DFT results

When CdCo [P6/mmm] (120° spin structure) is calculated with PBEsol (remark: doubtful), the energy relative to the parallel start is 151.9 meV per Co atom.

When CdIrRhTi [F-43m] is calculated with LDA, the calculated band gap is 0.0 eV.

We ran PBEsol on AlRh$_6$Zr [P4/mmm] (+1% biaxial strain parallel to (001)) and found that its calculated band gap is 0.0 eV.

When unstrained ZrS3 (ZrSe3 type, P21/m) is measured, the smallest direct gap is 2.57 eV (single crystal, E perpendicular to b, optical absorption). When zirconium trisulphide (ZrS$_3$) [Cmcm] (+1.5% uniaxial deformation along [001], cell otherwise fixed) is calculated with MN12-SX, the calculated smallest direct gap is 2.115 eV.

When Fe2AgAl3 [P4/mmm] is calculated with PBEsol, the transverse speed of sound in a polycrystal is 3.384 km/s and the elastic Debye temperature is 478.7 K.

When BiSc$_4$Se$_3$ [I4/mmm] is calculated with r2SCAN+D3(BJ)+SOC, the energy of formation is -1.6 eV/atom.

We ran PBEsol on Co$_2$Fe$_2$Ni$_2$Pd [Pm] (ordered Pm structure with 42% unlike-atom pairs) and found that its density of states within about 0.4 eV of the Fermi level is 1.250 states/eV per atom, its spin polarisation near the Fermi level is -48.83 %, its largest spin moment on one atom is 2.572 μB and its energy relative to the Pm order with 46% unlike pairs is 4.562 meV/atom.

When W2AlC [P63/mmc] is calculated with PBEsol, the elastic constant C33 is 371.6 GPa, the elastic constant C44 is 139.9 GPa, the Poisson's ratio (Hill average) is 0.292, the longitudinal speed of sound in a polycrystal is 5.316 km/s, the transverse speed of sound in a polycrystal is 2.882 km/s and the elastic Debye temperature is 406.5 K.

When Al$_2$NbW$_5$ [Cmmm] is calculated with HSE06, the calculated band gap is 0.0 eV.

When Ba$_4$ISbTe$_2$ [I4/mmm] is calculated with r2SCAN, the hole mass (harmonic mean over directions) is 0.439 m_e, the shear modulus (Hill average) is 15.95 GPa, the Young's modulus (Hill average) is 40.05 GPa, the elastic constant C11 is 69.04 GPa and the elastic constant C12 is 8.24 GPa.

We ran r2SCAN on CoRhRu$_6$Sc$_8$ [Cmmm] (+1.5% strain applied along the [010] axis) and found that its density of states within about 0.4 eV of the Fermi level is 0.689 states/eV per atom, its energy relative to the unstrained cell is 2.292 meV/atom and its uniaxial stress, positive in tension is 3.164 GPa.

We ran PBEsol on Ni2AuAl5 [P2] and found that its density of states within about 0.2 eV of the Fermi level is 0.314 states/eV per atom.

When WMg6 [Fm-3m] is calculated with r2SCAN, the energy of formation is 0.4 eV/atom.

We ran HSE06 on Fe$_2$NbZr$_3$ [P4/mmm] and found that its volume is 17 Å³/atom.

We ran PET-OMat-S (machine-learned potential) on AlCuGaPt [F-43m] (remark: without LO-TO splitting) and found that its top optical phonon is 239 cm-1.

We ran PBEsol on HfNi$_2$PdSi$_4$ [Pm] and found that its lattice constant a is 5.310 Å, its lattice constant b is 3.663 Å, its lattice constant c is 5.704 Å, its density is 7.880 g/cm³, its mean distance to the nearest neighbour is 2.357 Å and its β of the conventional cell is 102.2 °.

We ran r2SCAN+D3(BJ)+SOC on Ru$_8$W [I4/mmm] (+1.5% shear deformation between [001] and [110]) and found that its density of states within about 0.2 eV of the Fermi level is 1.040 states/eV per atom.

We ran PET-MAD-S 1.6 (machine-learned potential) on Rh$_3$V$_2$ [Immm] and found that its shear modulus (Hill average) is 62.84 GPa, its Young's modulus (Hill average) is 171.4 GPa, its Poisson's ratio (Hill average) is 0.364, its longitudinal speed of sound in a polycrystal is 5.422 km/s, its transverse speed of sound in a polycrystal is 2.509 km/s and its elastic Debye temperature is 352.0 K.

We ran LAK on Sr2NiReO6 [Fm-3m] and found that its calculated band gap is 0.0 eV.

When ordered Zr$_{0.25}$Ti$_{0.75}$O$_2$ [Pm] (+2.4% uniaxial deformation along [010], cell otherwise fixed) is calculated with HSE06, the calculated band gap is 4.1 eV.

We ran r2SCAN on Ni$_6$Pd [R-3m] and found that its net moment is 0.7 μB/atom.

When HfO$_{10}$VW$_2$ [Cm] is calculated with PBEsol, the energy of formation is -2.5 eV/atom.

When AgAl$_2$Ba [R-3m] is calculated with r2SCAN+SOC, the volume is 27 Å³/atom.

When Ag$_2$AuPdSn$_2$ [P4/nmm] (in the Cu$_2$PdAuSn$_2$ lattice) is calculated with HSEsol, the calculated band gap is 0.0 eV.